- amorphous Si35Hf34La31 oxynitride with 29% N: r²SCAN+rVV10 (remark: a learned potential made the glass) Born effective charge averaged over Hf atoms 4.53 e, Born effective charge averaged over La atoms 4.20 e, Born effective charge averaged over N atoms -2.78 e, Born effective charge averaged over O atoms -2.35 e, Born effective charge averaged over Si atoms 3.30 e
- amorphous Al94Si6 oxynitride with 28% N: r²SCAN+rVV10 (remark: a learned potential made the glass) Born effective charge averaged over Al atoms 2.70 e, Born effective charge averaged over N atoms -2.23 e, Born effective charge averaged over O atoms -1.94 e, Born effective charge averaged over Si atoms 3.06 e
- amorphous ITZO (Sn:In:Zn = 45:42:13): r²SCAN+rVV10 (remark: a learned potential made the glass) Born effective charge averaged over In atoms 3.35 e, Born effective charge averaged over O atoms -2.12 e, Born effective charge averaged over Sn atoms 4.03 e, Born effective charge averaged over Zn atoms 2.23 e
- amorphous Ti65Zr27Si8 oxide: r²SCAN+rVV10 (remark: a learned potential made the glass) Born effective charge averaged over O atoms -2.55 e, Born effective charge averaged over Si atoms 3.82 e, Born effective charge averaged over Ti atoms 5.12 e, Born effective charge averaged over Zr atoms 5.47 e
- amorphous Si75Al25 oxynitride with 20% N: r²SCAN+rVV10 (remark: a learned potential made the glass) Born effective charge averaged over Al atoms 2.67 e, Born effective charge averaged over N atoms -2.02 e, Born effective charge averaged over O atoms -1.71 e, Born effective charge averaged over Si atoms 3.14 e
- amorphous aluminum hafnium scandium oxide (Hf/(Al+Hf+Sc) = 0.24, Sc/(Al+Hf+Sc) = 0.14): r²SCAN+rVV10 (remark: a learned potential made the glass) Born effective charge averaged over Al atoms 2.86 e, Born effective charge averaged over Hf atoms 4.64 e, Born effective charge averaged over O atoms -2.11 e, Born effective charge averaged over Sc atoms 3.65 e
- amorphous Zr50Ti36Bi14 oxide: r²SCAN+rVV10 (remark: a learned potential made the glass) Born effective charge averaged over Bi atoms 4.56 e, Born effective charge averaged over O atoms -2.65 e, Born effective charge averaged over Ti atoms 4.98 e, Born effective charge averaged over Zr atoms 5.32 e
- amorphous IGTO (In:Ga:Sn = 71:23:6): r²SCAN+rVV10 (remark: a learned potential made the glass) Born effective charge averaged over Ga atoms 2.99 e, Born effective charge averaged over In atoms 3.26 e, Born effective charge averaged over O atoms -2.12 e, Born effective charge averaged over Sn atoms 4.00 e
- amorphous zinc tin indium tungsten oxide (Sn/(Zn+Sn+In+W) = 0.23, In/(Zn+Sn+In+W) = 0.17, W/(Zn+Sn+In+W) = 0.14): r²SCAN+rVV10 (remark: a learned potential made the glass) Born effective charge averaged over In atoms 3.38 e, Born effective charge averaged over O atoms -2.08 e, Born effective charge averaged over Sn atoms 4.04 e, Born effective charge averaged over W atoms 5.52 e, Born effective charge averaged over Zn atoms 2.24 e
- amorphous hafnium aluminum silicon oxide (Al/(Hf+Al+Si) = 0.3, Si/(Hf+Al+Si) = 0.24): r²SCAN+rVV10 (remark: a learned potential made the glass) Born effective charge averaged over Al atoms 2.95 e, Born effective charge averaged over Hf atoms 4.66 e, Born effective charge averaged over O atoms -2.07 e, Born effective charge averaged over Si atoms 3.44 e
- amorphous Se-Ge-As (34 at.% Ge and 15 at.% As, balance Se): r²SCAN+rVV10 (remark: a learned potential made the glass) Born effective charge averaged over As atoms 0.39 e, Born effective charge averaged over Ge atoms 2.13 e, Born effective charge averaged over Se atoms -1.52 e
- amorphous Ge2Sb2TeSe4: r²SCAN+rVV10 (remark: a learned potential made the glass) Born effective charge averaged over Ge atoms 2.18 e, Born effective charge averaged over Sb atoms 2.48 e, Born effective charge averaged over Se atoms -1.91 e, Born effective charge averaged over Te atoms -1.64 e
- amorphous tantalum bismuth titanium oxide (Bi/(Ta+Bi+Ti) = 0.34, Ti/(Ta+Bi+Ti) = 0.08): r²SCAN+rVV10 (remark: a learned potential made the glass) Born effective charge averaged over Bi atoms 4.39 e, Born effective charge averaged over O atoms -2.54 e, Born effective charge averaged over Ta atoms 6.07 e, Born effective charge averaged over Ti atoms 4.95 e
- amorphous AlZrON (38.5 at.% Al, 2.5 at.% Zr, 52 at.% O and 7.1 at.% N): r²SCAN+rVV10 (remark: a learned potential made the glass) Born effective charge averaged over Al atoms 2.75 e, Born effective charge averaged over N atoms -2.20 e, Born effective charge averaged over O atoms -1.95 e, Born effective charge averaged over Zr atoms 4.46 e
- amorphous As-Te-Sb-Se (26 at.% Te, 24 at.% Sb and 20 at.% Se, balance As): r²SCAN+rVV10 (remark: a learned potential made the glass) Born effective charge averaged over As atoms 0.40 e, Born effective charge averaged over Sb atoms 3.13 e, Born effective charge averaged over Se atoms -2.25 e, Born effective charge averaged over Te atoms -1.49 e
- amorphous silicon aluminum yttrium oxide (Al/(Si+Al+Y) = 0.35, Y/(Si+Al+Y) = 0.29): r²SCAN+rVV10 (remark: a learned potential made the glass) Born effective charge averaged over Al atoms 2.76 e, Born effective charge averaged over O atoms -1.88 e, Born effective charge averaged over Si atoms 3.18 e, Born effective charge averaged over Y atoms 3.62 e
- amorphous tin gallium zinc oxide (Ga/(Sn+Ga+Zn) = 0.13, Zn/(Sn+Ga+Zn) = 0.12): r²SCAN+rVV10 (remark: a learned potential made the glass) Born effective charge averaged over Ga atoms 3.07 e, Born effective charge averaged over O atoms -2.06 e, Born effective charge averaged over Sn atoms 4.10 e, Born effective charge averaged over Zn atoms 2.26 e
- amorphous hafnium lanthanum oxide (Hf0.79La0.21O1.895): r²SCAN+rVV10 (remark: a learned potential made the glass) Born effective charge averaged over Hf atoms 4.88 e, Born effective charge averaged over La atoms 4.28 e, Born effective charge averaged over O atoms -2.51 e
- amorphous Se-Ge-Te (35 at.% Ge and 27 at.% Te, balance Se): r²SCAN+rVV10 (remark: a learned potential made the glass) Born effective charge averaged over Ge atoms 2.27 e, Born effective charge averaged over Se atoms -1.56 e, Born effective charge averaged over Te atoms -0.70 e
- amorphous Te-Ge-Se (26 at.% Ge and 7 at.% Se, balance Te): r²SCAN+rVV10 (remark: a learned potential made the glass) Born effective charge averaged over Ge atoms 2.09 e, Born effective charge averaged over Se atoms -1.68 e, Born effective charge averaged over Te atoms -0.66 e
- amorphous ITZO (In:Zn:Sn = 39:32:29): r²SCAN+rVV10 (remark: a learned potential made the glass) Born effective charge averaged over In atoms 3.27 e, Born effective charge averaged over O atoms -2.11 e, Born effective charge averaged over Sn atoms 3.99 e, Born effective charge averaged over Zn atoms 2.18 e
- amorphous hafnium tantalum oxide (Hf0.78Ta0.22O2.11): r²SCAN+rVV10 (remark: a learned potential made the glass) Born effective charge averaged over Hf atoms 5.08 e, Born effective charge averaged over O atoms -2.50 e, Born effective charge averaged over Ta atoms 5.86 e
- amorphous As-Se-Sb (37 at.% Se and 24 at.% Sb, balance As): r²SCAN+rVV10 (remark: a learned potential made the glass) Born effective charge averaged over As atoms 0.31 e, Born effective charge averaged over Sb atoms 2.59 e, Born effective charge averaged over Se atoms -2.01 e
- amorphous ZrBaON (22.7 at.% Zr, 20.2 at.% Ba, 40 at.% O and 17.1 at.% N): r²SCAN+rVV10 (remark: a learned potential made the glass) Born effective charge averaged over Ba atoms 2.77 e, Born effective charge averaged over N atoms -3.03 e, Born effective charge averaged over O atoms -2.56 e, Born effective charge averaged over Zr atoms 4.32 e
- amorphous Ta61Ti26La13 oxide: r²SCAN+rVV10 (remark: a learned potential made the glass) Born effective charge averaged over La atoms 4.53 e, Born effective charge averaged over O atoms -2.49 e, Born effective charge averaged over Ta atoms 6.06 e, Born effective charge averaged over Ti atoms 4.93 e
- amorphous Se-Si-Sb (25 at.% Si and 15 at.% Sb, balance Se): r²SCAN+rVV10 (remark: a learned potential made the glass) Born effective charge averaged over Sb atoms 1.48 e, Born effective charge averaged over Se atoms -1.31 e, Born effective charge averaged over Si atoms 2.30 e
- amorphous Ge20Sb14Se66: r²SCAN+rVV10 (remark: a learned potential made the glass) Born effective charge averaged over Ge atoms 2.43 e, Born effective charge averaged over Sb atoms 2.70 e, Born effective charge averaged over Se atoms -1.31 e
- amorphous Se-Te-As-Ge (16 at.% Te, 11 at.% As and 11 at.% Ge, balance Se): r²SCAN+rVV10 (remark: a learned potential made the glass) Born effective charge averaged over As atoms 1.82 e, Born effective charge averaged over Ge atoms 2.58 e, Born effective charge averaged over Se atoms -0.98 e, Born effective charge averaged over Te atoms 0.71 e
- amorphous silicon boron oxide (B/(Si+B) = 0.34): r²SCAN+rVV10 (remark: a learned potential made the glass) Born effective charge averaged over B atoms 2.25 e, Born effective charge averaged over O atoms -1.57 e, Born effective charge averaged over Si atoms 3.23 e
- amorphous Ge21As9Se70: r²SCAN+rVV10 (remark: a learned potential made the glass) Born effective charge averaged over As atoms 1.63 e, Born effective charge averaged over Ge atoms 2.40 e, Born effective charge averaged over Se atoms -0.94 e
- amorphous hafnium aluminum zirconium oxide (Al/(Hf+Al+Zr) = 0.27, Zr/(Hf+Al+Zr) = 0.11): r²SCAN+rVV10 (remark: a learned potential made the glass) Born effective charge averaged over Al atoms 3.04 e, Born effective charge averaged over Hf atoms 4.88 e, Born effective charge averaged over O atoms -2.36 e, Born effective charge averaged over Zr atoms 5.05 e
- amorphous Se-Ge-As (31 at.% Ge and 28 at.% As, balance Se): r²SCAN+rVV10 (remark: a learned potential made the glass) Born effective charge averaged over As atoms 0.09 e, Born effective charge averaged over Ge atoms 2.06 e, Born effective charge averaged over Se atoms -1.60 e